Relaxed structures from a DFT study of interstitial O near the interface of amorphous Al2O3 on bixbyite In2O3(001)

They can include metastable forms and reference structures, such as a clean host or a free molecule. Learned potentials proposed many of the starting structures, and made any amorphous part.

A periodic cell (Al44In48O139), relaxed in HSE06:
231
Lattice="10.1571 0 0 0 10.1571 0 0 0 26.5713" pbc="T T T"
O 8.884 6.385 -0.002
O 9.735 3.168 0.077
O 5.946 3.884 0.243
O 2.015 4.512 0.269
O 3.905 9.498 0.369
In 2.693 7.796 0.957
In 0.122 4.95 1.11
In 7.621 7.738 1.148
In 0.227 9.813 1.079
In 5.322 0.599 1.242
In 8.012 2.612 1.172
In 2.702 2.786 1.265
In 5.251 5.556 1.353
O 6.334 9.101 2.141
O 9.366 1.204 2.158
O 1.212 6.429 2.169
O 4.157 4.082 2.294
O 3.974 6.865 2.421
O 1.731 9.174 2.43
O 8.78 4.112 2.534
O 6.791 6.345 2.55
O 9.084 8.648 2.485
O 3.693 1.354 2.552
O 6.533 1.744 2.631
O 1.379 3.629 2.704
In 7.844 0.112 3.349
In 2.637 5.243 3.373
In 10.001 2.679 3.737
In 0.49 7.761 3.668
In 5.545 7.796 3.709
In 4.932 2.697 3.773
In 2.684 0.16 4.003
In 7.805 5.222 4.078
O 6.453 3.685 4.844
O 9.114 6.806 4.821
O 4.02 8.745 4.792
O 8.758 1.272 4.892
O 1.372 1.698 4.86
O 1.727 6.365 4.914
O 6.806 9.198 4.879
O 3.667 4.14 4.95
O 1.266 9.114 5.218
O 4.119 1.344 5.282
O 9.213 4.035 5.299
O 6.332 6.443 5.255
In 0.168 0.492 6.244
In 2.679 7.785 6.239
In 7.766 7.777 6.233
In 5.235 9.977 6.234
In 2.707 2.702 6.255
In 7.785 2.695 6.253
In 5.231 4.905 6.263
In 0.163 5.589 6.253
O 6.351 1.364 7.2
O 1.282 4.048 7.223
O 4.104 6.443 7.213
O 9.194 9.117 7.191
O 1.729 1.281 7.601
O 6.806 4.125 7.573
O 8.74 6.363 7.573
O 6.417 8.756 7.637
O 3.652 9.208 7.564
O 9.129 1.721 7.655
O 4.039 3.667 7.699
O 1.345 6.818 7.667
In 7.766 0.166 8.418
In 2.691 5.243 8.45
In 0.509 2.702 8.777
In 5.582 2.704 8.795
In 4.872 7.794 8.766
In 9.958 7.784 8.78
In 2.685 0.163 9.126
In 7.778 5.244 9.107
O 6.422 6.821 9.842
O 6.8 1.283 9.95
O 4.026 1.725 9.942
O 9.123 3.661 9.876
O 1.336 8.759 9.901
O 8.732 9.209 9.942
O 1.718 4.124 9.992
O 3.643 6.385 9.972
O 6.379 4.064 10.313
O 9.199 6.431 10.339
O 4.093 9.149 10.328
O 1.26 1.36 10.367
In 5.203 0.528 11.335
In 7.79 2.708 11.29
In 0.145 4.874 11.309
In 5.254 5.603 11.286
In 2.69 7.817 11.31
In 7.732 7.789 11.284
In 0.127 9.995 11.314
In 2.688 2.678 11.354
O 4.142 4.032 12.17
O 6.298 9.134 12.23
O 1.243 6.422 12.345
O 9.178 1.364 12.382
O 6.426 1.806 12.64
O 8.759 4.114 12.637
O 6.805 6.362 12.603
O 9.102 8.766 12.639
O 4.035 6.866 12.686
O 1.686 9.182 12.666
O 3.629 1.298 12.847
O 1.361 3.643 12.751
In 7.679 0.12 13.437
In 2.742 5.262 13.381
In 0.396 7.732 13.792
In 4.925 2.719 13.863
In 9.999 2.717 13.915
In 5.526 7.733 13.93
In 7.872 5.298 14.148
In 2.574 0.045 14.284
O 3.824 4.233 14.809
O 8.919 6.969 14.855
O 6.99 8.94 14.88
O 4.175 9.03 14.985
O 1.061 1.386 15.068
O 6.716 3.554 15.089
O 8.68 1.108 15.204
O 5.806 1.227 15.209
O 6.118 6.128 15.245
O 2.127 6.255 15.236
O 9.34 4.147 15.322
O 1.111 8.876 15.436
Al 7.255 1.985 15.79
Al 8.005 8.049 15.947
Al 4.79 0.112 16.088
Al 10.145 0.149 16.085
O 3.345 1.133 16.24
Al 6.023 4.725 16.252
Al 3.049 4.905 16.275
O 1.598 3.84 16.412
Al 1.923 2.06 16.713
Al 0.052 4.752 16.707
Al 1.668 7.276 16.655
O 9.146 9.037 16.916
O 4.628 4.076 17.12
O 0.108 6.481 17.186
O 7.452 4.859 17.394
O 7.07 7.584 17.36
O 0.65 1.041 17.518
O 7.304 2.039 17.558
O 2.852 6.105 17.614
O 5.58 9.876 17.589
O 1.47 8.469 18.022
O 9.753 3.907 18.291
O 2.46 2.74 18.45
Al 7.992 3.457 18.406
Al 7.597 6.301 18.402
Al 9.871 8.113 18.355
Al 4.174 3.176 18.556
Al 5.862 8.272 18.581
Al 6.52 0.793 18.72
O 4.154 7.957 18.966
Al 0.776 0.673 19.257
Al 1.093 3.565 19.312
Al 2.622 8.688 19.337
O 5.022 1.794 19.378
Al 3.313 6.166 19.383
O 6.229 6.578 19.414
O 8.909 6.933 19.445
O 6.83 9.389 19.599
O 9.751 9.511 19.6
O 6.941 3.889 19.726
O 4.286 4.534 19.66
O 2.478 0.237 19.757
O 7.737 1.429 20.048
O 0.313 2.163 20.133
O 1.855 4.914 20.135
O 2.136 7.328 20.317
Al 5.948 5.298 20.6
Al 8.251 9.799 20.657
Al 3.946 0.989 20.767
Al 6.492 2.551 20.919
O 4.291 6.222 21.221
Al 8.572 6.759 21.249
Al 3.719 4.221 21.425
Al 9.244 2.231 21.51
O 3.117 2.454 21.504
Al 1.673 6.146 21.608
O 5.548 1.195 21.722
O 7.312 5.659 21.744
O 5.463 3.927 21.796
O 7.909 8.342 21.81
O 3.758 9.474 21.784
O 9.188 0.508 22.003
O 10.07 6.107 21.973
O 7.758 2.915 22.111
Al 3.995 7.688 22.192
O 0.138 3.358 22.43
O 2.419 4.65 22.576
Al 1.804 2.837 22.762
O 1.505 0.955 22.949
O 2.421 7.312 22.877
Al 6.989 4.233 23.091
Al 2.956 10.148 23.201
Al 0.012 0.067 23.396
Al 10.015 4.929 23.351
Al 6.967 8.245 23.365
Al 5.758 1.148 23.46
O 5.243 7.678 23.481
O 0.133 8.572 23.97
O 6.911 9.988 23.996
O 4.13 0.923 24.118
O 8.503 4.673 24.116
O 6.168 2.689 24.163
O 6.177 5.329 24.245
O 1.605 3.159 24.549
O 0.878 5.877 24.544
O 7.96 7.353 24.486
Al 1.792 7.691 24.554
O 2.54 9.333 24.651
O 9.492 1.052 24.77
Al 4.849 6.324 24.876
O 3.996 4.57 24.976
Al 2.266 4.852 25.138
Al 7.573 5.719 25.31
Al 7.937 0.348 25.382
Al 5.043 3.229 25.378
Al 9.474 7.782 25.412
O 3.175 6.825 25.518
Al 0.498 2.214 25.559
Al 3.226 0.455 25.757
O 5.991 6.7 26.336
O 0.915 8.095 26.336
O 8.634 9.159 26.328
O 4.131 2.011 26.392
O 1.595 1.129 26.517
O 7.302 4.269 26.537
O 6.995 1.186 26.551

A periodic cell (Al44In48O139), relaxed in HSE06:
231
Lattice="10.1571 0 0 0 10.1571 0 0 0 26.5713" pbc="T T T"
O 9.727 3.182 0.075
O 5.938 3.898 0.241
O 2.006 4.526 0.267
O 3.897 9.511 0.366
In 2.684 7.809 0.956
In 0.113 4.964 1.108
In 7.612 7.752 1.145
In 0.218 9.827 1.077
In 5.313 0.612 1.24
In 8.003 2.626 1.17
In 2.693 2.8 1.263
In 5.242 5.57 1.351
O 6.325 9.115 2.139
O 9.357 1.218 2.156
O 1.203 6.443 2.166
O 4.149 4.096 2.291
O 3.965 6.879 2.418
O 1.722 9.188 2.427
O 3.684 1.367 2.549
O 8.771 4.125 2.531
O 6.782 6.359 2.547
O 9.076 8.662 2.482
O 6.524 1.757 2.628
O 1.37 3.643 2.701
In 7.835 0.125 3.347
In 2.629 5.257 3.37
In 9.993 2.693 3.735
In 0.481 7.775 3.665
In 5.537 7.81 3.707
In 4.923 2.71 3.77
In 2.675 0.173 4.001
In 7.796 5.235 4.076
O 6.444 3.699 4.841
O 9.105 6.82 4.818
O 4.011 8.758 4.79
O 8.749 1.286 4.889
O 1.364 1.712 4.857
O 3.658 4.153 4.947
O 1.718 6.378 4.911
O 6.798 9.212 4.876
O 1.257 9.127 5.216
O 4.11 1.357 5.28
O 9.204 4.049 5.296
O 6.324 6.457 5.253
In 0.16 0.505 6.241
In 7.776 2.709 6.25
In 2.671 7.798 6.236
In 7.758 7.791 6.231
In 5.226 9.99 6.232
In 2.698 2.715 6.252
In 5.222 4.919 6.261
In 0.154 5.602 6.25
O 6.342 1.377 7.197
O 1.273 4.062 7.221
O 4.095 6.457 7.21
O 9.185 9.131 7.188
O 1.72 1.294 7.598
O 6.797 4.138 7.57
O 8.731 6.377 7.571
O 6.408 8.77 7.634
O 3.643 9.222 7.561
O 9.12 1.734 7.653
O 4.03 3.681 7.697
O 1.336 6.831 7.664
In 7.756 0.179 8.415
In 2.682 5.257 8.447
In 0.5 2.715 8.774
In 5.573 2.717 8.792
In 4.863 7.808 8.763
In 9.949 7.797 8.777
In 2.676 0.176 9.123
In 7.769 5.257 9.104
O 6.412 6.834 9.839
O 6.791 1.297 9.947
O 4.017 1.739 9.94
O 9.114 3.675 9.874
O 1.327 8.772 9.898
O 8.723 9.222 9.939
O 1.709 4.138 9.99
O 3.634 6.398 9.969
O 6.37 4.077 10.31
O 9.19 6.444 10.337
O 4.084 9.162 10.325
O 1.251 1.373 10.364
In 5.194 0.542 11.332
In 7.781 2.722 11.287
In 0.136 4.888 11.306
In 5.245 5.616 11.283
In 2.681 7.831 11.307
In 7.722 7.803 11.281
In 0.118 10.008 11.311
In 2.679 2.692 11.351
O 4.133 4.046 12.167
O 6.289 9.148 12.227
O 1.234 6.435 12.342
O 9.169 1.377 12.379
O 6.417 1.819 12.638
O 8.75 4.128 12.635
O 6.795 6.376 12.6
O 9.093 8.78 12.635
O 1.351 3.656 12.748
O 4.025 6.88 12.684
O 1.676 9.195 12.663
O 3.62 1.312 12.845
In 7.67 0.134 13.433
In 2.733 5.275 13.378
In 0.386 7.746 13.788
In 4.915 2.733 13.86
In 9.99 2.731 13.912
In 5.517 7.747 13.926
In 7.863 5.311 14.145
In 2.565 0.059 14.281
O 3.815 4.247 14.806
O 8.91 6.983 14.853
O 6.98 8.955 14.877
O 4.166 9.043 14.982
O 1.052 1.399 15.065
O 6.708 3.569 15.086
O 8.671 1.122 15.2
O 5.796 1.242 15.207
O 6.109 6.142 15.243
O 2.119 6.269 15.234
O 9.331 4.16 15.319
O 1.102 8.89 15.432
Al 7.246 1.999 15.787
Al 7.995 8.063 15.944
Al 4.781 0.126 16.085
Al 10.136 0.163 16.081
O 3.336 1.146 16.237
Al 6.014 4.739 16.249
Al 3.041 4.918 16.272
O 1.589 3.854 16.409
Al 1.914 2.073 16.71
Al 0.044 4.766 16.704
Al 1.659 7.29 16.652
O 9.137 9.05 16.913
O 4.62 4.09 17.116
O 0.099 6.495 17.183
O 7.444 4.873 17.391
O 7.061 7.598 17.358
O 0.64 1.055 17.515
O 7.295 2.053 17.555
O 2.843 6.119 17.612
O 5.571 9.89 17.587
O 1.461 8.482 18.019
O 9.744 3.921 18.288
O 2.451 2.754 18.447
Al 7.984 3.471 18.403
Al 7.589 6.315 18.399
Al 9.862 8.127 18.351
Al 4.165 3.19 18.553
Al 5.853 8.286 18.579
Al 6.512 0.807 18.716
O 4.145 7.97 18.963
Al 0.768 0.687 19.253
Al 1.085 3.579 19.309
Al 2.613 8.702 19.334
O 5.014 1.807 19.374
Al 3.304 6.179 19.38
O 6.221 6.592 19.412
O 8.901 6.947 19.442
O 6.821 9.403 19.596
O 9.742 9.525 19.597
O 6.933 3.903 19.724
O 4.279 4.547 19.656
O 2.469 0.251 19.754
O 7.728 1.443 20.045
O 0.304 2.177 20.13
O 1.849 4.927 20.133
O 2.127 7.342 20.314
Al 5.939 5.311 20.597
Al 8.242 9.813 20.654
Al 3.937 1.003 20.764
Al 6.484 2.565 20.917
O 4.282 6.236 21.218
Al 8.564 6.773 21.246
Al 3.71 4.236 21.421
Al 9.235 2.245 21.507
O 3.109 2.468 21.5
Al 1.665 6.16 21.606
O 5.54 1.209 21.719
O 7.303 5.673 21.742
O 5.454 3.941 21.793
O 7.901 8.356 21.807
O 3.75 9.489 21.781
O 9.18 0.522 22
O 10.062 6.121 21.97
O 7.749 2.928 22.108
Al 3.987 7.701 22.189
O 0.129 3.372 22.427
O 2.411 4.664 22.574
Al 1.796 2.851 22.759
O 1.497 0.969 22.946
O 2.413 7.326 22.874
Al 6.98 4.248 23.088
Al 2.948 0.005 23.198
Al 10.007 4.942 23.348
Al 0.003 0.081 23.394
Al 6.958 8.259 23.362
Al 5.749 1.162 23.458
O 5.235 7.692 23.478
O 0.125 8.586 23.967
O 6.903 10.002 23.993
O 4.121 0.938 24.115
O 8.495 4.687 24.113
O 6.16 2.703 24.16
O 6.169 5.343 24.242
O 1.596 3.174 24.546
O 0.87 5.891 24.541
O 7.951 7.368 24.484
Al 1.784 7.705 24.551
O 2.532 9.347 24.648
O 9.483 1.066 24.767
Al 4.841 6.338 24.874
O 3.988 4.583 24.974
Al 2.258 4.867 25.137
Al 7.565 5.733 25.308
Al 7.929 0.362 25.38
Al 5.035 3.242 25.376
Al 9.466 7.796 25.409
O 3.166 6.838 25.515
Al 0.489 2.228 25.556
Al 3.217 0.469 25.755
O 5.983 6.714 26.333
O 0.907 8.11 26.333
O 8.626 9.173 26.326
O 4.123 2.024 26.389
O 1.587 1.142 26.514
O 6.986 1.2 26.549
O 7.294 4.283 26.535
O 8.876 6.4 26.566

A periodic cell (Al44In48O139, charge -2), relaxed in HSE06:
231
Lattice="10.1571 0 0 0 10.1571 0 0 0 26.5713" pbc="T T T"
O 6.373 3.968 0.167
O 1.949 4.33 0.291
O 3.861 9.468 0.349
In 2.67 7.743 0.932
In 7.806 2.703 1.096
In 5.293 0.56 1.24
In 0.121 4.904 1.154
In 7.702 7.781 1.201
In 5.378 5.42 1.318
In 0.34 10.031 1.275
In 2.599 2.656 1.446
O 8.979 1.196 1.965
O 1.21 6.438 2.092
O 6.329 9.08 2.134
O 4.175 4.035 2.278
O 4.048 6.788 2.352
O 1.827 8.965 2.446
O 1.284 1.331 2.472
O 8.724 4.106 2.482
O 6.832 6.354 2.547
O 9.133 8.701 2.518
O 3.87 1.291 2.625
O 6.481 1.777 2.637
O 1.326 3.886 2.824
In 7.776 0.158 3.329
In 2.708 5.311 3.35
In 10.07 2.566 3.584
In 0.518 7.747 3.635
In 5.514 7.789 3.673
In 4.951 2.699 3.797
In 2.544 0.278 3.898
In 7.84 5.215 4.063
O 9.132 6.828 4.82
O 4.025 8.764 4.786
O 8.777 1.283 4.857
O 6.466 3.712 4.864
O 1.752 6.41 4.91
O 6.795 9.22 4.873
O 3.7 4.2 4.97
O 1.334 1.831 5.057
O 6.346 6.468 5.248
O 1.256 9.179 5.208
O 4.094 1.396 5.337
O 9.217 4.061 5.289
In 7.823 2.718 6.208
In 0.179 5.599 6.211
In 7.772 7.809 6.194
In 2.679 7.852 6.199
In 5.212 10.004 6.187
In 0.173 0.54 6.251
In 2.724 2.76 6.285
In 5.25 4.944 6.254
O 6.362 1.387 7.189
O 4.107 6.479 7.22
O 9.191 9.152 7.195
O 1.282 4.109 7.276
O 6.817 4.142 7.581
O 8.745 6.398 7.573
O 6.419 8.782 7.628
O 3.652 9.237 7.581
O 1.733 1.322 7.686
O 9.122 1.754 7.674
O 4.045 3.719 7.737
O 1.351 6.87 7.654
In 7.758 0.189 8.39
In 2.687 5.297 8.441
In 4.874 7.826 8.739
In 0.514 2.731 8.781
In 5.596 2.724 8.767
In 9.957 7.812 8.75
In 2.69 0.187 9.137
In 7.784 5.27 9.086
O 6.416 6.845 9.843
O 9.129 3.687 9.891
O 1.327 8.779 9.916
O 8.725 9.236 9.944
O 6.804 1.303 9.953
O 4.039 1.756 9.96
O 1.727 4.164 10.021
O 3.642 6.416 9.984
O 6.385 4.088 10.319
O 9.198 6.457 10.344
O 4.093 9.172 10.345
O 1.258 1.39 10.417
In 5.21 0.554 11.323
In 7.786 2.731 11.279
In 0.145 4.901 11.305
In 5.251 5.625 11.269
In 2.687 7.84 11.307
In 7.73 7.811 11.267
In 0.118 10.014 11.306
In 2.689 2.709 11.352
O 4.147 4.058 12.184
O 6.295 9.155 12.233
O 9.169 1.383 12.393
O 1.238 6.442 12.361
O 6.426 1.827 12.646
O 8.757 4.134 12.642
O 6.798 6.387 12.605
O 9.094 8.786 12.642
O 4.028 6.886 12.694
O 1.677 9.196 12.674
O 1.363 3.669 12.772
O 3.623 1.322 12.862
In 7.675 0.136 13.433
In 2.742 5.284 13.387
In 0.387 7.755 13.791
In 4.918 2.739 13.857
In 9.995 2.737 13.908
In 5.523 7.75 13.921
In 7.86 5.312 14.144
In 2.563 0.065 14.281
O 3.822 4.251 14.819
O 8.91 6.98 14.855
O 6.983 8.952 14.88
O 4.165 9.044 14.98
O 1.046 1.4 15.072
O 6.704 3.565 15.09
O 8.665 1.113 15.21
O 5.787 1.24 15.21
O 6.109 6.138 15.248
O 9.322 4.152 15.324
O 2.131 6.27 15.251
O 1.097 8.894 15.437
Al 7.24 1.993 15.788
Al 7.994 8.056 15.948
Al 4.772 0.124 16.086
Al 10.13 0.157 16.086
O 3.327 1.142 16.247
Al 6.011 4.733 16.256
Al 3.039 4.911 16.285
O 1.582 3.849 16.403
Al 1.903 2.068 16.718
Al 0.034 4.75 16.711
Al 1.657 7.27 16.675
O 9.134 9.041 16.915
O 4.618 4.077 17.127
O 0.092 6.478 17.184
O 7.444 4.863 17.394
O 7.064 7.587 17.36
O 0.627 1.05 17.521
O 7.281 2.043 17.552
O 2.836 6.101 17.631
O 5.568 9.874 17.576
O 1.45 8.466 18.029
O 9.734 3.903 18.287
O 2.432 2.751 18.444
Al 7.971 3.453 18.41
Al 7.587 6.304 18.408
Al 9.851 8.122 18.363
Al 4.151 3.172 18.561
Al 5.839 8.27 18.58
Al 6.49 0.795 18.72
O 4.127 7.973 18.958
Al 0.75 0.684 19.264
Al 1.07 3.572 19.323
O 4.986 1.777 19.361
Al 3.291 6.167 19.41
O 6.198 6.572 19.388
O 8.898 6.938 19.448
Al 2.595 8.69 19.359
O 6.805 9.389 19.592
O 9.724 9.523 19.589
O 2.444 0.244 19.747
O 6.909 3.886 19.715
O 4.254 4.526 19.663
O 7.698 1.43 20.031
O 0.283 2.175 20.137
O 1.818 4.919 20.14
O 2.103 7.321 20.32
Al 5.937 5.315 20.609
Al 8.227 9.812 20.658
Al 3.931 0.982 20.778
Al 6.488 2.556 20.929
O 4.288 6.246 21.196
Al 8.574 6.767 21.273
Al 3.722 4.193 21.422
O 3.098 2.447 21.482
Al 9.253 2.247 21.551
Al 1.659 6.13 21.642
O 5.53 1.216 21.73
O 7.316 5.656 21.712
O 5.458 3.93 21.785
O 7.893 8.357 21.785
O 3.724 9.481 21.756
O 9.18 0.519 21.985
O 10.053 6.093 22.007
O 7.753 2.925 22.112
Al 3.98 7.694 22.206
O 0.135 3.378 22.449
O 2.46 4.636 22.571
Al 1.808 2.84 22.784
O 1.487 0.958 22.93
O 2.406 7.293 22.869
Al 6.944 4.209 23.126
Al 2.934 10.143 23.198
Al 6.936 8.303 23.346
Al 10.146 0.085 23.409
Al 9.983 4.921 23.419
Al 5.724 1.189 23.49
O 5.229 7.735 23.459
O 0.118 8.588 23.941
O 6.898 10.028 23.961
O 4.092 0.943 24.103
O 6.15 5.415 24.149
O 6.132 2.745 24.164
O 8.441 4.684 24.169
O 7.971 7.417 24.427
O 1.599 3.163 24.539
O 0.914 5.807 24.542
Al 1.768 7.661 24.568
O 2.577 9.278 24.616
O 9.43 1.094 24.725
Al 4.825 6.283 24.92
O 4.088 4.529 25.194
Al 2.313 4.796 25.219
Al 7.504 5.864 25.248
Al 7.911 0.356 25.394
Al 9.464 7.849 25.431
O 3.153 6.753 25.494
Al 0.45 2.247 25.558
Al 5.198 3.198 25.611
Al 3.201 0.454 25.75
O 1.547 1.075 26.341
O 6.015 6.674 26.291
O 0.916 8.018 26.258
O 8.607 9.178 26.327
O 6.837 1.197 26.435
O 4.128 1.985 26.464
O 8.788 6.37 26.541
O 9.578 3.211 26.568

A periodic cell (Al44In48O139, charge -1, net moment 1 μB), relaxed in HSE06:
231
Lattice="10.1571 0 0 0 10.1571 0 0 0 26.5713" pbc="T T T"
O 9.577 3.224 0.001
O 6.393 3.981 0.164
O 1.935 4.381 0.28
O 3.865 9.483 0.35
In 2.704 7.742 0.944
In 7.82 2.713 1.092
In 0.103 4.927 1.139
In 0.322 9.853 1.131
In 5.272 0.574 1.249
In 7.651 7.771 1.174
In 5.371 5.415 1.311
In 2.563 2.684 1.372
O 9.068 1.186 1.949
O 1.21 6.435 2.102
O 6.318 9.089 2.139
O 4.172 4.026 2.258
O 1.045 1.296 2.393
O 4.049 6.783 2.357
O 1.83 8.986 2.45
O 8.729 4.098 2.496
O 6.824 6.348 2.543
O 9.117 8.68 2.493
O 3.708 1.324 2.595
O 6.468 1.737 2.635
O 1.353 3.836 2.8
In 7.803 0.129 3.332
In 2.707 5.298 3.349
In 0.509 7.74 3.641
In 10.051 2.663 3.69
In 5.521 7.782 3.682
In 4.919 2.695 3.784
In 2.565 0.207 3.957
In 7.819 5.22 4.07
O 8.779 1.286 4.843
O 6.46 3.694 4.845
O 9.126 6.814 4.817
O 4.015 8.756 4.78
O 1.749 6.394 4.904
O 6.801 9.206 4.871
O 1.367 1.782 5.003
O 3.695 4.177 4.958
O 6.34 6.456 5.247
O 1.245 9.149 5.218
O 4.103 1.367 5.306
O 9.219 4.048 5.287
In 7.799 2.705 6.22
In 0.178 5.598 6.227
In 2.681 7.822 6.216
In 7.771 7.796 6.209
In 5.22 9.989 6.201
In 0.171 0.525 6.254
In 2.728 2.735 6.283
In 5.244 4.927 6.257
O 6.356 1.375 7.189
O 4.106 6.464 7.216
O 9.189 9.141 7.192
O 1.285 4.087 7.253
O 6.815 4.134 7.572
O 8.745 6.383 7.568
O 6.416 8.771 7.627
O 3.651 9.226 7.571
O 1.73 1.306 7.661
O 9.123 1.744 7.655
O 4.046 3.699 7.723
O 1.348 6.851 7.657
In 7.758 0.179 8.401
In 2.688 5.277 8.447
In 0.512 2.721 8.781
In 5.593 2.716 8.781
In 4.872 7.814 8.75
In 9.957 7.803 8.763
In 2.689 0.178 9.136
In 7.782 5.261 9.093
O 6.419 6.837 9.841
O 6.804 1.297 9.95
O 9.126 3.677 9.884
O 1.33 8.772 9.911
O 8.728 9.227 9.941
O 4.034 1.746 9.954
O 1.723 4.15 10.009
O 3.643 6.406 9.979
O 6.384 4.081 10.314
O 9.198 6.448 10.339
O 4.094 9.165 10.337
O 1.259 1.381 10.4
In 5.206 0.547 11.331
In 7.788 2.725 11.286
In 0.145 4.893 11.308
In 5.253 5.619 11.277
In 2.688 7.834 11.31
In 7.73 7.805 11.275
In 0.122 10.009 11.312
In 2.689 2.7 11.355
O 4.145 4.052 12.179
O 6.297 9.151 12.232
O 9.172 1.379 12.39
O 1.24 6.438 12.356
O 6.425 1.823 12.644
O 8.758 4.131 12.641
O 6.801 6.381 12.604
O 9.097 8.781 12.64
O 4.031 6.882 12.692
O 1.681 9.195 12.672
O 1.362 3.663 12.764
O 3.626 1.317 12.857
In 7.676 0.135 13.437
In 2.741 5.28 13.387
In 0.391 7.751 13.794
In 4.921 2.737 13.863
In 9.997 2.734 13.914
In 5.524 7.749 13.927
In 7.866 5.312 14.148
In 2.567 0.062 14.285
O 3.822 4.25 14.817
O 8.914 6.982 14.857
O 6.986 8.953 14.881
O 4.169 9.046 14.983
O 1.052 1.4 15.073
O 6.71 3.568 15.092
O 8.671 1.118 15.209
O 5.795 1.242 15.212
O 6.114 6.141 15.249
O 2.132 6.272 15.25
O 9.33 4.156 15.326
O 1.103 8.893 15.439
Al 7.247 1.997 15.793
Al 7.998 8.059 15.95
Al 4.778 0.127 16.089
Al 10.135 0.16 16.088
O 3.333 1.146 16.247
Al 6.018 4.737 16.258
Al 3.043 4.916 16.285
O 1.589 3.853 16.408
Al 1.91 2.073 16.72
Al 0.042 4.758 16.714
Al 1.661 7.28 16.671
O 9.138 9.046 16.918
O 4.623 4.085 17.125
O 0.097 6.487 17.189
O 7.448 4.869 17.398
O 7.066 7.594 17.365
O 0.635 1.055 17.522
O 7.292 2.05 17.559
O 2.84 6.108 17.632
O 5.571 9.883 17.585
O 1.456 8.476 18.029
O 9.744 3.915 18.297
Al 7.981 3.463 18.413
Al 7.59 6.311 18.411
Al 9.857 8.124 18.363
O 2.443 2.758 18.451
Al 4.16 3.186 18.562
Al 5.847 8.28 18.584
Al 6.501 0.804 18.723
O 4.135 7.976 18.967
Al 0.756 0.687 19.263
Al 1.081 3.575 19.33
O 5 1.796 19.373
Al 3.311 6.183 19.403
O 6.209 6.584 19.403
Al 2.601 8.697 19.355
O 8.902 6.941 19.454
O 6.813 9.399 19.598
O 9.732 9.526 19.596
O 6.923 3.895 19.725
O 4.27 4.544 19.662
O 2.453 0.25 19.753
O 7.711 1.438 20.045
O 0.291 2.177 20.14
O 1.843 4.909 20.169
O 2.11 7.325 20.318
Al 5.94 5.316 20.609
Al 8.235 9.816 20.66
Al 3.929 0.998 20.776
Al 6.482 2.562 20.927
O 4.288 6.25 21.208
Al 8.571 6.77 21.27
Al 3.709 4.219 21.42
Al 9.241 2.25 21.536
O 3.093 2.464 21.49
Al 1.66 6.144 21.636
O 5.526 1.223 21.735
O 7.314 5.661 21.73
O 5.451 3.938 21.791
O 7.893 8.36 21.795
O 3.73 9.49 21.768
O 9.181 0.523 21.996
O 10.056 6.107 22.011
O 7.745 2.925 22.122
Al 3.98 7.704 22.204
O 0.126 3.388 22.44
O 2.459 4.656 22.604
Al 1.799 2.857 22.779
O 1.489 0.974 22.95
O 2.406 7.31 22.872
Al 6.946 4.222 23.114
Al 2.937 0.002 23.199
Al 6.934 8.304 23.346
Al 10.15 0.092 23.41
Al 9.988 4.932 23.415
Al 5.727 1.199 23.487
O 5.223 7.73 23.479
O 0.126 8.593 23.962
O 6.892 10.029 23.975
O 4.097 0.952 24.112
O 6.14 2.745 24.178
O 8.448 4.687 24.17
O 6.146 5.406 24.171
O 7.963 7.413 24.435
O 1.57 3.204 24.538
O 0.886 5.866 24.566
Al 1.77 7.689 24.555
O 2.569 9.301 24.625
O 9.441 1.086 24.747
Al 4.828 6.317 24.913
O 4.08 4.561 25.219
Al 2.302 4.833 25.2
Al 7.508 5.849 25.247
Al 7.912 0.355 25.393
Al 9.46 7.823 25.418
O 3.143 6.787 25.502
Al 0.444 2.261 25.553
Al 5.204 3.234 25.6
Al 3.218 0.473 25.74
O 6.02 6.694 26.304
O 0.897 8.094 26.319
O 8.611 9.167 26.325
O 1.581 1.123 26.351
O 6.881 1.182 26.487
O 4.157 2.003 26.467
O 8.795 6.365 26.544
